Calculated properties

HSE06-D3(BJ)//r2SCAN+rVV10 gives MoF6 adsorbed on a full inhibitor layer of butylphosphonic acid (bound by BuPO3H2 + OH* → PC4H10O3* + H2O; 3.4 per nm²) on amorphous SiO2 with 4.1 OH per nm² (1.45 nm² cell) (remark: not checked against measurements; one patch of a glass that a learned potential made; the slab has a lower form) a molecular adsorption energy (negative if bound) of -0.63 eV.